[DFT-r2SCAN] ε1-Cu3Ge (space group Pmmn), dilute Tl solute: heat of solution of Tl on Ge's site = 1.04 eV, heat of solution of Tl on Ge's site at saturation = 1.04 eV, change of volume by one atom of Tl on Ge's site = 8.5 Å³, binding energy of Tl on Ge's site with a vacancy = 0.18 eV